First-principles data

Crystal  Symmetry  Theory  CBM effective mass [m0]
TiSiC2  P3m1, #156  GLLB-SC  0.82